DFT results

| crystal | system | theory | conduction band minimum below the vacuum level [eV] |
|---|---|---|---|
| antimony triiodide (SbI3) | 2D sheet, under an in-plane biaxial strain of +0.8% | LDA | 3.94 |
| ordered GeS0.5Se0.5 | 2D sheet | PBEsol | 3.36 |